Q: What does r²SCAN+rVV10 give for CaSrN (P2$_1$/m)?
A: The N 2p orbital occupancy per atom is 4.9 and the band center ε_2p − E$_F$ of occupied N states is -1.98 eV.

Q: What does r2SCAN give for GaRh$_3$Y$_2$Si$_4$ (P$\bar{4}$m2)?
A: The nearest-neighbour bond length d(Rh–Si) is 2.34 Å, the nearest-neighbour bond length d(Ga–Si) is 2.50 Å and the nearest-neighbour bond length d(Y–Si) is 3.09 Å.

Task: estimate the r2SCAN result for Ni$_2$MgY$_2$ (Cmmm).
Answer: elastic constant C$_{11}$ 95.7 GPa, elastic constant C$_{12}$ 52.2 GPa, elastic constant C$_{13}$ 60.6 GPa, elastic constant C$_{22}$ 87.2 GPa, elastic constant C$_{23}$ 44.2 GPa and elastic constant C$_{33}$ 97.2 GPa

Q: What does r2SCAN give for PtCdBi$_2$O$_6$ (R3)?
A: The heat of formation is -1.06 eV/atom.

Task: estimate the r²SCAN+SOC result for C$_{11}$H$_{17}$NO$_2$ (P2$_1$).
Answer: VB spin splitting 0.00 meV and conduction-band spin splitting 0.00 meV

Q: What does r2SCAN give for Nb$_{14}$TiZr (Cmmm)?
A: The ε$_2$ at 3 eV excluding the intraband (Drude) term is 18 and the ε$_2$ at 5 eV excluding the intraband (Drude) term is 17.

Q: What does r²SCAN+rVV10 give for PbBa$_2$SbAs (P2$_1$/m)?
A: The average Bader charge of Ba is 1.29 e, the average Bader charge of Pb is -0.08 e, the average Bader charge of Sb is -0.99 e and the average Bader charge of As is -1.52 e.

Q: What does r²SCAN+U give for NaAg2NiCl6 (P1)?
A: The total magnetic moment per atom is 0.00 μB/atom.

Task: estimate the r²SCAN+rVV10 shifted to the HSE06 gap result for Rb$_2$Cs$_3$Cl$_3$F$_2$ (I4/mmm).
Answer: photon energy at which the direct absorption coefficient reaches 1 μm⁻¹ 5.95 eV, calculated absorption onset relative to the band gap 0.07 eV, photon energy at which the direct absorption coefficient reaches 10 μm⁻¹ 6.77 eV, absorption coefficient at 589 nm from direct transitions 0.00 per μm and photovoltaic efficiency limit of a 0.5 μm film from direct optical transitions 0.0 %

Task: estimate the r²SCAN+rVV10 result for FeLa$_6$Cl$_{11}$ (C2/m).
Answer: heat of formation -2.36 eV/atom

Task: estimate the r2SCAN result for PtNiCuS$_4$ (Imma).
Answer: total magnetic moment per atom 0.14 μB/atom

Q: What does HSE06 give for FeZnBa$_2$O$_6$ (Fm$\bar{3}$m)?
A: The calculated energy gap is 0.00 eV.

Task: estimate the r2SCAN result for Na3AcO3 (Pm-3m).
Answer: nearest-neighbour bond length d(Ac–O) 2.50 Å and nearest-neighbour bond length d(Na–O) 2.50 Å

Task: estimate the r2SCAN result for PdEuH$_3$ (Pm$\bar{3}$m).
Answer: saturation magnetization 1.49 T and spin polarisation P(E$_F$) 50 %

Task: estimate the r2SCAN result for TaNbMo6 (P4/mmm).
Answer: ε′(633 nm) -1.9 and optical dielectric constant (imaginary part, 633 nm) 26

Task: estimate the r2SCAN result for Ni2RhIr2 (C2/m).
Answer: (ρλ)_max (worst transport axis) 11.0 ×10⁻¹⁶ Ω m²

Task: estimate the r2SCAN result for Al$_3$OsSc$_3$Si$_2$ (P$\bar{6}$2m).
Answer: volume-normalized absorption cross section of a small nanosphere in water (400–700 nm) 9.8 μm²/μm³ and volume-normalized absorption cross section of a small nanosphere in water (700–1350 nm) 3.9 μm²/μm³

Task: estimate the r2SCAN result for AlAuSc (P$\bar{6}$2c).
Answer: reflectivity at 450 nm 52 %, reflectivity at 550 nm 54 %, reflectivity at 633 nm 54 % and reflectivity at 650 nm 55 %

Task: estimate the r2SCAN result for the 99Ru Mössbauer effect in ZnRh$_6$Ru (P4/mmm).
Answer: Ru isomer shift relative to Ru metal -0.08 mm/s, Ru quadrupole coupling constant -0.03 mm/s, principal component of the electric field gradient at the ruthenium site -0.34 ×10²¹ V/m² and (V$_{xx}$ − V$_{yy}$)/V$_{zz}$ at the Ru site 0.00

Q: What does r²SCAN+U shifted to the HSE06 gap give for CoFeO(PO4) (Pnma)?
A: The photon energy at which the direct absorption coefficient reaches 1 μm⁻¹ is 3.31 eV, the calculated absorption onset relative to the band gap is 0.12 eV, the photon energy at which the direct absorption coefficient reaches 10 μm⁻¹ is 3.47 eV, the absorption coefficient at 589 nm from direct transitions is 0.00 per μm and the photovoltaic efficiency limit of a 0.5 μm film from direct optical transitions is 2.3 %.

Task: estimate the r2SCAN result for Cr$_4$BeCuS$_8$ (F$\bar{4}$3m).
Answer: principal component of the electric field gradient at the copper site 0.00 ×10²¹ V/m², principal component of the electric field gradient at the beryllium site 0.00 ×10²¹ V/m², principal component of the electric field gradient at the chromium site -0.47 ×10²¹ V/m², (V$_{xx}$ − V$_{yy}$)/V$_{zz}$ at the Cr site 0.00, magnitude of e²qQ/h at the Cr site 1.70 MHz and Cr NQR frequency ν$_{NQR}$ (highest line) 0.852 MHz

Task: estimate the r2SCAN result for Ga$_9$ZrY$_2$ (P4/mmm).
Answer: ε$_2$ at 0.5 eV excluding the intraband (Drude) term 120, ε$_2$ at 0.75 eV excluding the intraband (Drude) term 42, ε$_2$ at 1 eV excluding the intraband (Drude) term 24, ε$_2$ at 1.25 eV excluding the intraband (Drude) term 22, ε$_2$ at 1.5 eV excluding the intraband (Drude) term 29 and ε$_2$ at 2 eV excluding the intraband (Drude) term 30

Q: What does r²SCAN+U give for VCaF$_5$ (C2/c)?
A: The elastic constant C$_{11}$ is 186 GPa, the elastic constant C$_{12}$ is 22.7 GPa, the elastic constant C$_{13}$ is 61.2 GPa, the elastic constant C$_{22}$ is 151 GPa, the elastic constant C$_{23}$ is 54.5 GPa and the elastic constant C$_{33}$ is 121 GPa.

Q: What does r2SCAN give for ramsayite (Ti$_2$Na$_2$Si$_2$O$_9$)?
A: The Ti 3d orbital occupancy per atom is 1.9, the occupied Ti 3d band center relative to the valence band maximum is -2.61 eV, the Si 3p orbital occupancy per atom is 0.9, the occupied Si 3p band center relative to the valence band maximum is -4.37 eV, the O 2p orbital occupancy per atom is 5.1 and the occupied O 2p band center relative to the valence band maximum is -2.20 eV.